Simulation summary

(112)-oriented Sn5SbTe4 surface (space group I4/mmm, No. 139) | r2SCAN | work function 4.32 eV
(301)-oriented NdMg4Ga2 surface (space group P42/mnm, No. 136) | r2SCAN | work function 3.55 eV
Ta3B2 (space group P4/mbm), (111) surface | r2SCAN | work function 4.57 eV
(01-15)-oriented Ge3Te4 surface (space group R-3m, No. 166) | r2SCAN+rVV10 | work function 4.65 eV
(112)-oriented LiSrCu surface (space group Pnma, No. 62) | r2SCAN | work function 2.80 eV
TiMoN2 (space group Pmmn), (101) surface | r2SCAN | work function 3.48 eV
(100)-oriented Ni4Zn3Ge surface (space group I4/mmm, No. 139), nonmagnetic calculation | r2SCAN | work function 4.73 eV
(201)-oriented BaCu3As2 surface (space group C2/m, No. 12) | r2SCAN | work function 3.72 eV
(0001)-oriented Zr5As2Te4 surface (space group R-3m, No. 166) | r2SCAN+D4 | work function 5.16 eV
Sc3S2 (space group R-3m), (01-15) surface | r2SCAN | work function 3.11 eV
(110)-oriented Ta8Mn surface (space group I4/mmm, No. 139), nonmagnetic calculation | r2SCAN | work function 4.87 eV
(121)-oriented Nb4V2Si5 surface (space group Ibam, No. 72) | r2SCAN | work function 4.16 eV
(211)-oriented Rh2TaGa surface (space group Fm-3m, No. 225) | PBEsol | work function 4.32 eV
(01-18)-oriented Sc4SiTe3 surface (space group R-3m, No. 166) | r2SCAN | work function 3.47 eV
(510)-oriented Zr5O2 surface (space group C2/c, No. 15) | r2SCAN | work function 3.68 eV
Sr7Pb3N2 (space group Pmna), (110) surface | r2SCAN | work function 2.46 eV